First-principles data

When the (101) facet of HfSb₂ (space group I4/mcm, #140) (11.3 Å slab) is calculated with HSE06, the work function is 4.37 eV.
We ran r²SCAN on Sr₂CaGa₂Ge₂ (space group Immm, #71) and found that its enthalpy of formation is -0.68 eV atom⁻¹.
When the N_{C} defect in CsCuC₂ (space group P4₂/mmc, #131) (1 out of 16) is calculated with GGA-PBEsol (remark: doubtful), the M_tot per cell is 0.247 Bohr magnetons and the highest spin magnetic moment among all atomic sites is 0.012 Bohr magnetons.
When the (11-20) facet of Al₃BN₂P₂ (space group P3m1, #156) (4.9 Å slab) is calculated with r²SCAN, the theoretical E_gap is 1.78 eV.
We ran r²SCAN on ScTi₂Zn₆ (space group P6/mmm, #191) and found that its volume per atom is 15.5 A^3/atom.
When Nb₈TaAl₃Mo₄ (space group Pm-3m, #221) is calculated with r²SCAN, the density ρ is 8.473 g/cm3, the mean nearest-neighbor separation is 2.784 Å, the lattice parameter along the a axis is 6.481 Å, the avg. distance from Al to its 8 NNs is 2.821 Å and the avg. distance from Ta to its 8 NNs is 2.762 Å.
We ran HSE06 on the Ag_{Cu} defect (site 2 of 3) in SrCa₂Cu₉ (space group C2/m, #12) (1 out of 27) and found that its ΔE_sub is -0.03 eV.
When the N_{O} defect (next to 3 Cr and 1 Fe) in MgFeCr₃AlO₈ (space group R3m, #160) (1 out of 16) is calculated with SCAN+rVV10 (remark: not the ground state), the average DOS within approximately ±0.4 eV of the Fermi level is 0.198 states/eV per atom, the spin polarization around the Fermi energy is -95.58 %, the M_tot per cell is 27 Bohr magnetons and the highest spin magnetic moment among all atomic sites is 3.911 Bohr magnetons.
When InGa3B4As6Sb2 (space group P1) is calculated with r²SCAN, the R at 589 nm is 37.11 %, the n(589 nm) is 4.081, the 589 nm extinction coefficient is 0.374, the n(193 nm) is 1.379 and the 193 nm extinction coefficient is 2.844.
We ran r²SCAN+rVV10 on the neutral Pt_{Se} defect in PtSeTe (space group P3m1, #156) (cell size N_atoms = 27) and found that its average outward displacement of the defect's nearest neighbors is -0.041 Å and its greatest distance moved by any host atom is 0.288 Å.
We ran GGA-PBEsol on RbMgRhCl6 (space group P312) (remark: without LO-TO splitting) and found that its highest optical phonon frequency at Γ is 340 1/cm.
When SnSi₃Ge₄C₈ (space group Fmm2, #42) is calculated with PET-OMat-S (machine-learned potential), the enthalpy of formation is 0.21 eV atom⁻¹.